Calculated properties

the gas-phase dissociative ionization e⁻ + MoF2Cl2 → MoFCl2 + F⁺ + 2 e⁻ was studied in B2GP-PLYP-D3(BJ)//ωB97X-D3(BJ) (remark: not checked against measurements), where its 0 K thermochemical limit for the reaction equals 21.98 eV. Within CCSD(T)//ωB97X-D3(BJ), the gas-phase dissociative ionization e⁻ + AlMe(OMe)2 → Al(OMe)2 + CH3⁺ + 2 e⁻ (remark: not checked against measurements) is found to have a 0 K thermochemical limit for the reaction of 13.41 eV. the gas-phase dissociative ionization e⁻ + AlMe2(dmp) → AlMe(dmp) + CH3⁺ + 2 e⁻ (dmp: 3-dimethylaminopropyl) was studied in PBE0-D3(BJ)//ωB97X-D3(BJ) (remark: not checked against measurements), where its 0 K thermochemical limit for the reaction equals 13.49 eV. NbO(g) + e⁻ → Nb(g) + O⁻(g) was studied in PBE0-D3(BJ)//ωB97X-D3(BJ) (remark: not checked against measurements), where its 0 K thermochemical limit for the reaction equals 5.96 eV.